Simulation summary

When a (11-20)-oriented lanthanum scandium oxide surface [P-6m2] (thickness t = 14.8 Å) is calculated with LDA (remark: doubtful: it includes the strain energy of another functional's geometry), the surface energy is 1.76 J/m².
We ran r2SCAN+rVV10 on a (100)-oriented MgFe<sub>4</sub>Sn<sub>6</sub> surface [I-42m] (thickness t = 9.8 Å) (remark: doubtful: it includes the strain energy of another functional's geometry) and found that its surface energy is 0.96 J/m².
We ran r2SCANh on Cd4Hg2SeSTe4 [C222] and found that its theoretical band gap is 0.82 eV.
When IrSbP [P2<sub>1</sub>/c] is calculated with HSE06, the lattice constant a is 6.201 Å, the lattice constant b is 6.162 Å, the lattice constant c is 6.230 Å, the density is 10.42 g/cm³, the mean distance to the nearest neighbour is 2.410 Å and the β of the conventional cell is 112.6 °.
When a neutral Mo interstitial in Ti7MoCN3 [Cm] (36-atom cell, from the pure elements) is calculated with LDA (remark: doubtful: it includes the strain energy of another functional's geometry), the formation energy is 3.06 eV.
When the (101) surface of MgCo5Ga4 [P4/mmm] (11.2 Å film) is calculated with PBEsol, the magnetic moment is 0.16 μB per atom.
We ran HSE06 on a (010)-oriented Zn<sub>2</sub>HfO<sub>4</sub> surface [Pbam] (thickness t = 9.6 Å) and found that its theoretical band gap is 4.52 eV.
When a sheet of Ti2SiAsTe2 is calculated with BEEF-vdW, the density of states within about 0.4 eV of the Fermi level is 0.366 states/eV per atom.
When the (11-20) surface of MgCN2 [R-3m] (6.5 Å film) is calculated with BLYP, the ionization energy is 5.40 eV.
We ran WC on a (100)-oriented LiAg<sub>3</sub>Cl<sub>4</sub> surface [I-42m] (thickness t = 14.5 Å) and found that its ionization energy is 7.37 eV.
When a (110)-oriented Co<sub>3</sub>CuAl<sub>4</sub> surface [P4/mmm] (thickness t = 8.0 Å) is calculated with PBEsol, the density of states within about 0.2 eV of the Fermi level is 0.635 states/eV per atom.
When MnHfAs<sub>2</sub>O<sub>8</sub> [I-4m2] is calculated with r2SCAN (remark: not the ground state), the lattice constant a is 6.751 Å and the lattice constant c is 6.133 Å.
When Fe<sub>5</sub>GaAl<sub>2</sub> [I4/mmm] is calculated with r2SCAN-L, the density of states within about 0.4 eV of the Fermi level is 1.002 states/eV per atom, the spin polarisation near the Fermi level is -35.72 % and the largest spin moment on one atom is 2.319 μB.
We ran BEEF-vdW on Pd substituting for Co in a sheet of CoO2 (1 in 12) (remark: doubtful: it includes the strain energy of another functional's geometry) and found that its substitution energy is 1.50 eV.
When CaTlSbCl<sub>6</sub> [P312] is calculated with SevenNet-l3i5 (machine-learned potential), the elastic constant C44 is 3.60 GPa, the Poisson's ratio (Hill average) is 0.374, the longitudinal speed of sound in a polycrystal is 2.312 km/s, the transverse speed of sound in a polycrystal is 1.038 km/s and the elastic Debye temperature is 107.4 K.
We ran HSE06 on a neutral O<sub>i</sub> center in ScPdIn<sub>5</sub> [P4/mmm] (supercell of 28 atoms) and found that its density of states within about 0.4 eV of the Fermi level is 0.311 states/eV per atom.